DFT results

compound & case & theory & remark & result \\
\hline
(11-20) surface of 4H-SiC with H adsorbed on the remaining sites & reaction CH3Cl(g) → CH3* + Cl* (dissociative adsorption; CH3 goes to the C atom and Cl to the Si atom) at two bonded surface atoms (bare Si and bare C), 1.07 nm² cell & r2SCAN+rVV10 & - & zero-point correction to the activation barrier (from the adsorbed state) -0.10 eV; zero-point correction to the transition-state energy (relative to the separated reactants) -0.05 eV; zero-point correction to the adsorption energy before reaction 0.05 eV; zero-point correction to the reaction energy (from the separated reactants to the product) 0.12 eV \\
elementary step (CH3)3CNH2* → CH3C(CH2)(CH3)NH2* + H* on CH2CHCHCH2-covered Ru(0001) with 2.0 preadsorbed CH2CHCHCH2 per nm² & 1.02 nm² cell & harmonic transition-state theory on rev-vdW-DF2 & this method missed its lab check on clean surfaces' barriers; may be too fast, as any rise to the separated fragments isn't counted & log10 of the forward rate constant in s⁻¹ (200 °C) 6.0; log10 of the forward rate constant in s⁻¹ (300 °C) 7.1; log10 of the forward rate constant in s⁻¹ (400 °C) 7.9 \\
wurtzite Al0.67Sc0.33N(0001) film sandwiched between two Pt(111) electrodes under short-circuit boundary conditions & 8 cation planes thick, ordered alloy with zigzag chains of the rarer cation, fcc Pt strained to fit the film, abrupt single-domain model, with Hf in place of all the outermost cations at its top interface, polarized away from the top interface, at the interface that the polarization points away from & r2SCAN+rVV10 & not checked against measurements; the film reconstructed here & distance from the film's outermost cations to the electrode's first plane 3.26 Å; buckling of the electrode's first plane 0.03 Å; Bader charge of the nearer half of the electrode -2.81 e/nm²; mean Bader charge of the film's outermost N -1.65 e; greatest height of the film's N beyond its outermost cations 0.17 Å \\
2H-MoTe2 (P63/mmc) with O on 1% of the Te sites (2.6×10²⁰ cm⁻³) & bulk layered crystal, periodic array of neutral dopants, at the undoped r2SCAN+rVV10 lattice, no spin-orbit coupling & LAK on r2SCAN+rVV10 geometries & not checked against measurements & number of free carriers per dopant in the host's bands 0.00 \\